When a 2D sheet of PbO [P6_3mc, No. 186] (1 layer) is calculated with DFT (r2SCAN), the me* is 0.57 m_0.

We ran DFT (r2SCAN) on Sr5Nb2V2O15 [P3m1, No. 156] and found that its me* is 1.47 m_0.

When Mg7ZnSeTe7 [Pmm2, No. 25] is calculated with DFT (r2SCAN), the me* is 0.21 m_0.

We ran TASK on a 2D sheet of VPO5 [P4/nmm, No. 129] (1 layer) and found that its me* is 2.45 m_0.

When In2Te5 [C2/m, No. 12] is calculated with r²SCAN+D3(BJ), the me* is 0.31 m_0.

When MgCd2ZnTe4 [Cm, No. 8] is calculated with DFT (r2SCAN), the me* is 0.13 m_0.

When CsRbZn2P2 [P-3m1, No. 164] is calculated with r²SCAN+D3(BJ)-ATM, the me* is 0.40 m_0.

When Fr2Te3 [Cmc2_1, No. 36] is calculated with DFT (r2SCAN), the me* is 0.41 m_0.